Computed values

Compound	Space group	Case	Functional	Remark	Result
gaseous HfFCl3	-	name: trichlorofluorohafnium	binary-encounter-Bethe (BEB) theory on G0W0 levels//ωB97X-D3(BJ)	not checked against measurements	maximum total EI cross section 14.5 Å²; incident electron energy at maximum ionization cross section 75 eV
amorphous In-Zn oxide (In:Zn = 1:3)	-	Zn atom (bonded to 4 O at 1.95 to 1.99 Å), defect-free, quenched sample 6	DFT (r2SCAN)	such values missed their lab check; a learned potential made the glass; the sign means little, as η is near 1	zinc-67 quadrupolar coupling C_Q 11.9 MHz; quadrupolar asymmetry parameter ηQ 0.94
tetragonal STO	-	Re_Ti, spin-polarized, total moment 1 μB at charge state +2 and 2 μB at charge state +1	HSE06 + one-dimensional multiphonon theory	the carrier changes its orbital on the way; depends on the cell's size; may include a distortion of the host itself; from an extrapolated curve; such values missed their lab check badly, and real capture can be far faster	electron capture cross-section σn at room temperature via direct multiphonon emission, defect charge q = +2 before capture 1.3e-14 cm²; electron capture cross-section σn at 150 K via direct multiphonon emission, defect charge q = +2 before capture 2.3e-14 cm²; electron capture cross-section σn at 450 K via direct multiphonon emission, defect charge q = +2 before capture 9.5e-15 cm²; Cn (300 K, direct multiphonon capture, defect charge q = +2 before capture) 1.5e-07 cm³/s; activation energy of the electron capture cross-section near 300 K, charge state +2 -0.02 eV; σp(T = 300 K) for direct multiphonon capture of a hole at a defect of charge +1 1.6e-20 cm²
formation of [ReO3(C2HO4)(H2O)2] from [ReO3(OH)(H2O)] and C2H2O4 in aqueous solution	-	ligand, in any protonation state: oxalate	r2SCAN-D4/SMD//B3LYP-D4 with no outer waters	not checked against measurements, and ωB97M-V/SMD's mean absolute error on binding constants is 9.3 log units	log K at 25 °C -2.3
bare Al(111)	-	ordered monolayer of the phosphonic acid C10H6F17O3P (R-PO(OH)2 → RPO3* + H2, R = 1H,1H,2H,2H-perfluorodecyl)	BEEF-vdW on rev-vdW-DF2 geometries	this kind of calculation missed its lab check	optimal packing density among 2.42, 2.9 and 3.63 (lowest energy per molecule) 2.90 molecules/nm²
bare Ge(100), with buckled dimers (p(2×2))	-	Al atom (in C4H10Al; bonded to 2 C, and to Ge of the surface) of reacted AlEt3 (split into C4H10Al (on Ge) and C2H5 (on Ge)), coverage 0.78 per nm²	r2SCAN ΔSCF on r2SCAN+rVV10 geometries	its lab check passed, but had no case like this; its calibration, in a metal, may not carry over; other products may be lower	Al 2p3/2 core-level binding energy (CLBE, from the surface's pre-adsorption vacuum level, aligned to one measured peak) 77.81 eV
RhCl3 adsorbed on Al/Rh-terminated RhAl(110) precovered with 5.9 Cl per nm²	-	1.01 nm² cell	rev-vdW-DF2	an adsorbed state may be short-lived	Bader net charge Q_ads -1.38 e; adsorption-induced work function change 0.65 eV; highest-frequency harmonic mode of the adsorbate 343 cm^-1
amorphous Ga-Zn oxide (Ga:Zn = 1:5)	-	O atom (bonded to 1 Ga and 2 Zn; 3.21 Å from the defect) at interstitial H (charge -1; as a hydroxyl; nearest metals Ga at 2.2 Å, Ga at 2.5 Å, Zn at 2.6 Å, Zn at 2.6 Å and Zn at 2.9 Å)	LAK on r2SCAN geometries	such values missed their lab check; a learned potential made the glass; it may ionize in a larger cell; metals trap two of the electrons, and in HSE06 such forms are almost never as stable as charge +1	nuclear quadrupole coupling constant C_Q of ¹⁷O 3.14 MHz
cubic calcium fluoride	-	interstitial Cu diffusion, path: the lowest for long-range travel, charge +2	DFT-PBEsol	a rival form or path lies close; the supercell may bias an open shell's anisotropy; not checked against measurements	lowest slope of migration energy vs. tensile biaxial strain in the (001) plane among hop orientations -123 meV/%; highest slope of migration energy vs. tensile biaxial strain in the (001) plane among hop orientations -24 meV/%; minimum strain derivative of the migration barrier over orientations, uniaxial stress along [110] (tensile strain positive) -55 meV/%; highest change in migration barrier per unit tensile strain over all orientations, uniaxial stress along [110] 27 meV/%
gaseous W(CO)4(SMe2)	-	name: tetracarbonyl(dimethyl sulfide)tungsten	G0W0@ωB97X-D3(BJ)//ωB97X-D3(BJ)	not checked against measurements	ionization energy of occupied level 1, counted from the highest, degenerate levels grouped 7.2 eV; ionization energy of occupied level 2, counted from the highest, degenerate levels grouped 7.5 eV; ionization energy of occupied level 3, counted from the highest, degenerate levels grouped 7.6 eV; ionization energy of occupied level 4, counted from the highest, degenerate levels grouped 10.5 eV; ionization energy of occupied level 5, counted from the highest, degenerate levels grouped 12.9 eV; ionization energy of occupied level 6, counted from the highest, degenerate levels grouped 13.3 eV
monoclinic hafnia	P21/c	nearest-neighbor Sn_Hf–Y_Hf pair, charge state -1	DFT (r2SCAN)	such values missed their lab check	initial-state ΔBE(O 1s) vs. defect-free crystal (single atom at r = 3.1 Å from defect center) -0.49 eV; initial-state O 1s core-level binding-energy shift relative to the perfect crystal (single atom 3.2 Å from the defect center, lower value of the 2 inequivalent sites at that distance) -0.69 eV; initial-state O 1s core-level shift (CLS, binding-energy scale) from pristine bulk for one atom in the shell 3.2 Å from the defect center, higher in value of the shell's 2 site classes -0.06 eV; initial-state ΔBE(O 1s) vs. defect-free crystal (single atom at r = 3.6 Å from defect center) 0.11 eV; initial-state ΔBE(O 1s) vs. defect-free crystal (single atom at r = 3.9 Å from defect center) -0.40 eV; initial-state ΔBE(O 1s) vs. defect-free crystal (single atom at r = 4.0 Å from defect center) 0.07 eV
B4 zinc(II) oxide	-	nearest-neighbor Mg_Zn–Si_Zn pair, charge +2, Cs symmetry, local vibrational mode: the highest of 9 found about its light atoms	RPBE at r2SCAN's lattice	its lab check passed, but had no case like this; further local modes may be missing	harmonic frequency 830 cm^-1
4H-silicon carbide	-	nearest-neighbor Mg_Si–C_i pair, Si k-site, spin moment 0 μB at q = +2, 1 μB at q = +1, not the ground-state structure at q = +1 but a metastable one	hybrid DFT (HSE06)	the same atoms are lower as another defect; such values missed their lab check	Franck–Condon relaxation energy in charge state +2 after a vertical transition from charge state +1 0.55 eV; Huang–Rhys factor on the q = +2 potential energy surface, starting from the q = +1 structure 10; 1D effective phonon energy ħΩ, charge +2, +2/+1 CCD 49 meV; Franck–Condon relaxation energy in charge state +1 after a vertical transition from charge state +2 0.52 eV; Huang–Rhys factor on the q = +1 potential energy surface, starting from the q = +2 structure 9.5; 1D effective phonon energy ħΩ, charge +1, +2/+1 CCD 49 meV
cluster of 5 Re atoms on Mo(110)	-	lowest-energy structure found, unreacted with the surface	DFT-PBEsol	the same calculation in r2SCAN+rVV10 missed its lab check	cluster binding energy per atom vs. separated adatoms on the surface (positive = bound) 0.41 eV; energy to remove one atom from the cluster as an isolated adatom 0.47 eV; formation energy per atom with respect to bulk metal 1.08 eV; energy released per atom on forming the adsorbed cluster from free gas-phase atoms (positive if exothermic) 7.70 eV; ΔE of fission into supported clusters of size 3 and 2 1.17 eV
zinc-blende indium(III) phosphide	F-43m	nearest-neighbor N_P–P_In pair, charge state 0	DFT (r2SCAN)	-	P Bader charge (one atom, 1.5 Å from the defect center) 0.12 e; q_Bader(In) averaged over 3 atoms 2.9 Å from the defect center 1.00 e; q_Bader(P) averaged over 3 atoms 3.2 Å from the defect center -0.60 e; q_Bader(In) averaged over 5 atoms 4.3 Å from the defect center 0.82 e; q_Bader(P) averaged over 3 atoms 5.1 Å from the defect center -0.83 e
Re (rhenium)	P63/mmc	under (0001)[2-1-10] shear, all other stress components relaxed	DFT (r2SCAN)	in r2SCAN the structure is unstable, or nearly so, even before it's strained	separation of the neighboring rhenium atoms pulled apart most when sheared to 0% strain 2.740 Å; separation of the neighboring rhenium atoms pulled apart most when sheared to 1.4% strain 2.756 Å; separation of the neighboring rhenium atoms pulled apart most when sheared to 3.5% strain 2.782 Å; separation of the neighboring rhenium atoms pulled apart most when sheared to 7% strain 2.828 Å; separation of the neighboring rhenium atoms pulled apart most when sheared to 10.5% strain 2.877 Å; separation of the neighboring rhenium atoms pulled apart most when sheared to 12.2% strain 2.903 Å
I adsorbed on clean ZrN(100), coverage 4.8 nm⁻²	-	reaction HI(g) → I(surface) + 1/2 H2(g), in-plane supercell area: 0.84 nm2	RPBE//r2SCAN+rVV10	not checked against measurements	mean reaction energy between zero coverage and this coverage -1.70 eV
wurtzite gallium(III) nitride	-	nearest-neighbor P_N–N_i pair, charge 0, spin 1/2, about Cs symmetry, nucleus: P with 1 N at 1.61 Å and 4 Ga at 2.17 to 2.67 Å, part of the defect and with the most spin	hybrid DFT (HSE06)	the isotropic part lacks core polarization	isotropic component of the phosphorus-31 hyperfine tensor 146 MHz; b(³¹P) (A∥ = a + 2b) 221 MHz
Ni3Al	Pm-3m	randomly placed Al atoms on Ni sites, 12.0 per 100 lattice sites, or 16% of the Ni sites, begun with parallel moments	DFT-PBEsol	-	shortest Al–Al distance 2.51 Å; minimum interatomic distance r_min for Al-Ni pairs 2.32 Å; shortest Ni–Ni distance 2.40 Å
Sn on the Ti site at the (011) twin boundary in C54 TiSi2	-	solute coverage of one atom per 1.13 nm², a < b < c setting	DFT-PBEsol	not checked against measurements	segregation energy at the most stable site, relative to a substitutional site in bulk TiSi2 (negative = favorable segregation) -0.86 eV
diffusion of subsurface N toward the Al/Ir-terminated IrAl(110) surface	-	most weakly bound atom of a 5.9 atoms/nm² N adlayer (3 per cell), the rest remaining adsorbed, from its most stable site at a depth of 2.15–4.3 Å to its most stable subsurface site within 2.15 Å of the surface	r2SCAN+rVV10 + harmonic transition-state theory on rescaled rev-vdW-DF2 geometries and vibrations	not checked against measurements; the layer reconstructs the surface, and other reconstructions may be lower; a whole plane shifted sideways, so it may depend on the slab's size	log₁₀[k(200 °C)/s⁻¹] 1.4; log₁₀[k(300 °C)/s⁻¹] 3.4; log₁₀[k(400 °C)/s⁻¹] 4.8
the reaction Ru(dmbd)(CO)3* → Ru(dmbd)(CO)2* + CO* on Al-terminated RuAl(100) precovered with 6.2 CH3 per nm²	-	1.61 nm² cell, dmbd: 2,3-dimethylbutadiene	harmonic transition-state theory on rev-vdW-DF2	this method missed its lab check on clean surfaces' barriers; the barrier may be too high, as the path starts above the reactants' lowest state; a lower path may have been missed; DFT didn't follow the whole path; may be too fast, as any rise to the separated fragments isn't counted	log10(k1/s⁻¹), forward step, T = 200 °C -2.0; log10(k1/s⁻¹), forward step, T = 300 °C 0.3; log10(k1/s⁻¹), forward step, T = 400 °C 1.9; log10 of the reactive sticking coefficient at 300 °C, neglecting site blocking by the layer -12.8
amorphous In-Ga-Zn oxide (In:Ga:Zn = 10:1:1)	-	O atom (neighbours Ga at 1.84 Å (which has 4 O), Zn at 1.87 Å (4 O), In at 2.12 Å (5 O); 3.91 Å from the defect) at an O vacancy holding one H (charge -1; as H on metal; the missing O was bonded to 2 In and 1 Ga; nearest metals In at 1.6 Å, In at 2.1 Å, Ga at 2.4 Å, Zn at 3.6 Å and In at 3.9 Å)	r2SCAN ΔSCF	not checked against measurements; a learned potential made the glass; it may ionize in a larger cell; metals trap two of the electrons, and in HSE06 such forms are almost never as stable as charge +1; without the cell's charged background, about 0.2 eV higher per unit of positive charge	O 1s XPS binding energy shift vs. the mean over O atoms in the defect-free film 0.05 eV
amorphous gallium zinc oxide with an atomic Ga:Zn ratio of 2:1	-	O atom (neighbours Ga at 1.81 Å (which has 4 O), Ga at 1.86 Å (4 O), Zn at 1.99 Å (4 O)), pristine structure from quench run 6	r2SCAN ΔSCF	not checked against measurements; a learned potential made the glass	O 1s XPS binding energy shift vs. the mean over O atoms in the defect-free film 0.22 eV